r2SCAN+D4 run on HgSbSe in R-3m, No. 166 finished: shear modulus = 6 GPa, Young's modulus = 16 GPa
r²SCAN run on PbMg2O4 in Fd-3m finished: formation energy = -2.13 eV/atom
r²SCAN run on N₂NiZr in R-3m, No. 166 finished: largest atomic moment = 1.28 μB, magnetisation = 0.00 T, lead of parallel spins over the best other order = -22.3 meV per magnetic atom
r2SCAN+rVV10 run on Ca4TeSe3 in R-3m finished: shear modulus = 34 GPa, Young's modulus = 84 GPa
r2SCAN+rVV10 run on GaInSe in Cmcm, No. 63 finished: calculated band gap = 0.00 eV
HSEsol run on BaSb₂Te₄ in Pnma, No. 62, no spin finished: calculated least direct gap = 0.70 eV, density = 6.19 g/cm³
r²SCAN run on O₃OsTl in R-3, No. 148 finished: density = 8.51 g/cm³, energy above competing phases = 23 meV/atom, cohesive energy = 4.79 eV/atom
r2SCAN+U run on Cr₂Mo₄O₉ in Pbcn, No. 60 finished: formation energy = -2.01 eV/atom